First-principles data

Compound; Case; Theory; Remark; Result
Sn-O bond breaking by HF(aq) in SnO2 modeled as a SnF3-OSn(OH)3 cluster; 3 further explicit waters, etchant at 1 mol/L, a path on which the metal first binds the new group; ωB97M-V/C-PCM//B3LYP-D4; "this method missed its lab check; the metal has fewer neighbors than in many solids, so may react far more easily than its film; the metal may hold too few waters; ωB97M-V's barriers on metals are below measured ones; forms with a further bridge, which can be much lower, were left out"; "ΔG‡(25 °C, largest rise from reactants or any earlier minimum) 74.1 kJ mol⁻¹; log10 of the Eyring rate constant per bond (s⁻¹) at 25 °C and 1 M etchant -0.2"
the aqueous cleavage of the B-N bond of B(NH2)(OH)-NHB(NH2)2 (a cluster model of boron nitride) by water (helped by H3PO4); 3 further explicit waters, etchant at 1 mol/L, an alternative to the lowest path found, associative path; LC-ωPBE-D3(BJ)/SMD//B3LYP-D4; this method missed its lab check; ΔG‡(25 °C, largest rise from reactants or any earlier minimum) 44.3 kJ mol⁻¹
Sn–O bond cleavage in Sn(OH)F2-OSn(OH)3 (a cluster model of SnO2) by H2O2 in aqueous solution with the reagent's O–O bond left intact; 3 further explicit waters, etchant at 1 mol/L, a path on which the metal first binds the new group; ωB97M-V/SMD//B3LYP-D4; "this method missed its lab check; rough, as its top isn't a saddle; the metal has fewer neighbors than in many solids, so may react far more easily than its film; the metal may hold too few waters; ωB97M-V's barriers on metals are below measured ones; forms with a further bridge, which can be much lower, were left out"; "activation free energy at 25 °C (largest rise from the reactants or any earlier minimum, on or off the pathway) 58.7 kJ mol⁻¹; log10 of the Eyring rate constant per bond (s⁻¹) at 25 °C and 1 M etchant 2.5"
aqueous cleavage of the Si-O bond of Si(OH)-O at a corner of the cube Si8O12, whose other corners bear H (a cluster model of SiO2) by HF2⁻; 3 further explicit waters, etchant at 1 mol/L, associative path; ωB97M-V/SMD//B3LYP-D4; this method missed its lab check; "ΔG‡(25 °C, largest rise from reactants or any earlier minimum) 51.9 kJ mol⁻¹; log10 of the Eyring rate constant per bond (s⁻¹) at 25 °C and 1 M etchant 3.7; log_10 of the second-order transition-state theory rate constant per bond in M⁻¹ s⁻¹ (25 °C, dilute limit) 3.7"
Ge–Si bond oxidation in Ge(SiH3)3-SiH3 (SiGe model cluster) by aqueous ClO⁻; 3 further explicit waters, etchant at 1 mol/L, multistep oxidation; PBE0-D3(BJ)/SMD//B3LYP-D4; "this method missed its lab check; only the oxidant's O transfer was searched, and its Cl transfer may be much faster; ωB97M-V's barriers for Ge and SiGe are far above those from measured etch rates"; "ΔG‡(25 °C, largest rise from reactants or any earlier minimum) 50.6 kJ mol⁻¹; log10 of the Eyring rate constant per bond (s⁻¹) at 25 °C and 1 M etchant 3.9"
the aqueous cleavage of the Si-Si bond of SiF3-Si(OH)3 (a cluster model of silicon) by OH⁻; 3 further explicit waters, etchant at 1 mol/L, an alternative to the lowest path found, associative path; LC-ωPBE-D3(BJ)/SMD//B3LYP-D4; "this method missed its lab check; the vibrations don't confirm a saddle"; ΔG‡(25 °C, largest rise from reactants or any earlier minimum) 118.9 kJ mol⁻¹
the aqueous oxidation of the Si-H bond of Si(OH)-H on an edge of a ten-atom cage cut from silicon and capped with H, as on a (100) face (a cluster model of silicon) by ClO⁻; 3 further explicit waters, etchant at 1 mol/L, multistep oxidation; PBE0-D3(BJ)/SMD//B3LYP-D4; "this method missed its lab check; only the oxidant's O transfer was searched, and its Cl transfer may be much faster"; "ΔG‡(25 °C, largest rise from reactants or any earlier minimum) 50.2 kJ mol⁻¹; log10 of the Eyring rate constant per bond (s⁻¹) at 25 °C and 1 M etchant 4.0"
Si–O bond scission in Si(OSiH3)F2-OSiH3, a molecular model of SiO2, via acidic hydrolysis with H3O⁺ in water; no further explicit waters, etchant at 1 mol/L, associative path; ωB97M-V/SMD//B3LYP-D4; "this method missed its lab check; with so few waters the barrier may be far off"; "ΔG‡(25 °C, largest rise from reactants or any earlier minimum) 102.4 kJ mol⁻¹; log10 of the Eyring rate constant per bond (s⁻¹) at 25 °C and 1 M etchant -5.1; log_10 of the second-order transition-state theory rate constant per bond in M⁻¹ s⁻¹ (25 °C, dilute limit) -5.1"
the aqueous cleavage of the Ge-O bond of Ge(OGeH3)(OH)2-OGeH3 (a cluster model of GeO2) by HF with H3O⁺; 3 further explicit waters, etchant at 1 mol/L, its parts already together, an alternative to the lowest path found, associative path; ωB97M-V/C-PCM//B3LYP-D4; this method missed its lab check; ΔG‡(25 °C, largest rise from reactants or any earlier minimum) 40.5 kJ mol⁻¹
combined attack of HF and H3O⁺ on a SiF3-NHCH3 cluster representing SiCN with Si–N bond rupture in aqueous medium; 3 further explicit waters, etchant at 1 mol/L, its parts already together, associative path; ωB97M-V/SMD//B3LYP-D4; "this method missed its lab check; ωB97M-V's Si-N barriers are far below those from measured etch rates"; "ΔG‡(25 °C, largest rise from reactants or any earlier minimum) 72.6 kJ mol⁻¹; lg(k/s⁻¹) per bond from Eyring theory at 25 °C and c(preassociated etchant) = 1 mol/L 0.1"
the aqueous cleavage of the Si-N bond of SiF3-N(SiH3)2 (a cluster model of silicon nitride) by water; no further explicit waters, etchant at 1 mol/L, an alternative to the lowest path found, associative path; LC-ωPBE-D3(BJ)/SMD//B3LYP-D4; "this method missed its lab check; ωB97M-V's Si-N barriers are far below those from measured etch rates"; ΔG‡(25 °C, largest rise from reactants or any earlier minimum) 110.2 kJ mol⁻¹
the aqueous cleavage of the Si-H bond of SiH3-H by NH2O⁻; 3 further explicit waters, etchant at 1 mol/L, associative path; PBE0-D3(BJ)/SMD//B3LYP-D4; this method missed its lab check; "ΔG‡(25 °C, largest rise from reactants or any earlier minimum) 63.9 kJ mol⁻¹; log10 of the Eyring rate constant per bond (s⁻¹) at 25 °C and 1 M etchant 1.6"
breaking of the Si-N bond by H2PO4⁻(aq) in SiN_x modeled as the cluster Si(NH2)2(OH)-N(SiH3)2; 3 further explicit waters, etchant at 1 mol/L, an alternative to the lowest path found, associative path; LC-ωPBE-D3(BJ)/SMD//B3LYP-D4; "this method missed its lab check; ωB97M-V's Si-N barriers are far below those from measured etch rates"; ΔG‡(25 °C, largest rise from reactants or any earlier minimum) 30.4 kJ mol⁻¹
aqueous cleavage of the Si-O bond of SiF-O at a bridgehead of the cage Si(OSiH2O)3SiH (a cluster model of SiO2) by HF2⁻; 3 further explicit waters, etchant at 1 mol/L, associative path; LC-ωPBE-D3(BJ)/SMD//B3LYP-D4; this method missed its lab check; "ΔG‡(25 °C, largest rise from reactants or any earlier minimum) 51.7 kJ mol⁻¹; log10 of the Eyring rate constant per bond (s⁻¹) at 25 °C and 1 M etchant 3.7"
breaking of the silicon–silicon bond in SiH3-SiH3 (a molecular model of silicon) by the HF2⁻ ion in water; 6 further explicit waters, etchant at 1 mol/L, an alternative to the lowest path found, associative path; LC-ωPBE-D3(BJ)/SMD//B3LYP-D4; this method missed its lab check; ΔG‡(25 °C, largest rise from reactants or any earlier minimum) 115.1 kJ mol⁻¹
the aqueous cleavage of the Si-Ge bond of SiH2-Ge on an edge of a ten-atom cage cut from silicon and capped with H, as on a (100) face, with Si elsewhere (a cluster model of SiGe) by water; 3 further explicit waters, in pure water, an alternative to the lowest path found, associative path; LC-ωPBE-D3(BJ)/SMD//B3LYP-D4; "this method missed its lab check; rough, as a constrained structure stands in for a saddle; a structure keeps a stray imaginary mode; ωB97M-V's barriers for Ge and SiGe are far above those from measured etch rates"; ΔG‡(25 °C, largest rise from reactants or any earlier minimum) 129.7 kJ mol⁻¹